Formula & System & Functional & Remark & Result \\
\hline
unsupported 6-cation-layer (111) slab cleaved from ferroelectric o-ZrO$_2$ (Pca21) & polar axis along c, 1×2 supercell (92 Å²) with 2 OH⁻ adsorbed on the positive surface and 2 H⁺ on the negative surface, 2 Y substituting for Zr and 1 oxygen vacancy, dopants in the outermost cation layer of the negative polar surface & r²SCAN+rVV10 & not checked against measurements; includes a lasting rearrangement of the host & ECN_av(Y) 6.2; mean yttrium bond length ⟨d⟩ 2.317 Å; average Bader charge on the yttrium atoms 2.27 e; Y–Y NN distance 3.60 Å; minimum distance r$_{min}$ from Y to the O vacancy site 3.42 Å; mean bond-vector change far from the dopant atoms 0.00 Å \\
(0001) slab in vacuum with 7 cation layers cleaved from bulk wurtzite AlN (space group P6_3mc) & 2×2 surface cell, positive face with 3 OH⁻ added, negative face with 3 H⁺ added, 1 Y replacing Al per 33 Å² cell, located in the positive face's outermost cation layer & r²SCAN+rVV10 & not checked against measurements; includes a lasting rearrangement of the host & ECN_av(Y) 5.5; mean yttrium bond length ⟨d⟩ 2.322 Å; average Bader charge on the yttrium atoms 2.16 e; mean bond-vector change far from the dopant atoms 0.00 Å \\